First-principles data

According to HSE, lanthanum lutetium oxide (LaLuO3) in I4/mcm, no. 140 has a theoretical Eg^dir of 4.078 eV. When LaLuO3 (perovskite, Pnma) is measured, the optical gap is 5.6 eV.

At the LDA level, Ga3P2As in Imm2, no. 44 shows a theoretical Eg^dir of 1.181 eV.

At the GW (G0W0 from PBE) level, yttrium indium aluminum nitride (Y2InAlN4) in P2/m, no. 10 shows a theoretical Eg^dir of 2.314 eV.

At the revPBE+D3(BJ) level, ordered MgS0.5Se0.5 in P3m1, no. 156 (under 2 GPa pressure) shows a theoretical Eg^dir of 3.073 eV.